Calculated properties

optB86b-vdW on r2SCAN geometries run on IrAl (space group Pm-3m), point defect Ge_Ir (remark: not checked against measurements) finished: solution energy of Ge relative to bulk Ge and bulk Ir = 3.16 eV
PBE0-D3(BJ) on r2SCAN+rVV10 geometries run on Ta3N5 (amorphous), one triplet O2 molecule, guest in the most stable position of one cell, its centre 2.54 Å from the nearest atom of the empty glass, nearest guest–host pair O–Ta at 2.36 Å (remark: not checked against measurements; a learned potential made the glass; bonds of the glass change; the search can miss sites where the gas takes an electron or reacts; for the intact gas, which may also react with the glass; the gas is partly an ion, which semilocal DFT favours; some of the gas's spin passes to the glass) finished: insertion energy (from the gas phase, negative when bound) = 1.01 eV
RPBE on r2SCAN geometries run on TiSi2 (space group Cmcm), Pd on Si's site, the lowest of the inequivalent sites (remark: not checked against measurements) finished: solution energy of Pd relative to bulk Pd and bulk Si = -0.68 eV
r2SCAN+rVV10 on rescaled r2SCAN geometries run on TaN (space group P-62m), S trapped at a vacancy of N, S next to 5 Ta and 2 N, including the vacancy's formation, S taken from H2S with release of H2, removed N referred to the pure element (remark: not checked against measurements) finished: solution energy without ZPE correction = 4.37 eV, ZPE-corrected solution energy (ZPE from r2SCAN) = 4.32 eV
DD-PBE0 on r2SCAN geometries run on one Sb interstitial in carbon-doped oxide (SiCOH) with a methyl-to-Si ratio of 1/3, net charge +1, Fermi energy at midgap, cell average over ground-state sites (remark: not checked against measurements; the glass is a bond-switching model) finished: solution energy relative to a free antimony atom = 0.05 eV
r2SCAN run on NbSi2 (space group P6222), point defect Pd_i (remark: not checked against measurements) finished: E_sol(Pd) vs. bulk Pd = 2.62 eV
r2SCAN+rVV10 run on MgAl2O4 (amorphous), one H2 molecule, guest in the most stable position of one cell, its centre 2.45 Å from the nearest atom of the empty glass, nearest guest–host pair H–O at 2.28 Å (remark: not checked against measurements; a learned potential made the glass) finished: insertion energy (from the gas phase, negative when bound) = 0.12 eV, zero-point energy correction to the solution energy = 0.14 eV
r2SCAN run on Ni_i in amorphous Zn2SiO4, net charge -1, Fermi energy at midgap, cell average over ground-state sites (remark: not checked against measurements; a learned potential made the glass) finished: solution energy with bulk nickel as the reference state = 2.88 eV, solution energy relative to a free nickel atom = -1.71 eV
optB86b-vdW on r2SCAN geometries run on Ni2Al3 (space group P-3m1), point defect Y_Ni, chemical-potential range limited by precipitation of the pure elements or by vacancies forming spontaneously, without other compounds as competing phases (remark: not checked against measurements) finished: solution energy of Y under Ni-rich conditions, relative to bulk Y = 3.17 eV, solution energy of Y under Al-rich conditions, relative to bulk Y = 1.63 eV